First-principles data

Q: What does DFT (r2SCAN) give for NbTi₅Si₆ (space group Immm, #71)?
A: The lattice parameter along the a axis is 3.594 angstrom, the unit cell dimension b is 4.288 angstrom and the cell parameter along the c axis is 22.80 angstrom.

Q: What does DFT-PBEsol give for CoRhF6 (space group R-3)?
A: The V/N is 11.9 Å³/atom.

Task: estimate the DFT-PBEsol result for the (101) U₂SbN₂ surface (space group I4/mmm, #139) (d_slab = 10.9 Å).
Answer: magnetic moment 0.60 μB per atom

Task: estimate the MS-PBEl result for a neutral missing Mn atom in Cu₂MnSiS₄ (space group Pmn2₁, #31) (supercell of 32 atoms).
Answer: total spin moment per cell 13 μ_B and largest atomic spin magnetic moment 4.323 μ_B